- aluminum at the Σ11 (332)[1-10] symmetric tilt boundary of body-centered cubic Mo, one solute atom per 0.93 nm²: r2SCAN (remark: only its sign was checked against measurements) Rice-Wang ΔW_sep per solute, most favorable free-surface site on either side of the fracture (< 0 embrittling) -0.67 eV, change in work of separation per area, solute in the most favourable surface site on either side of the fracture -0.12 J m⁻²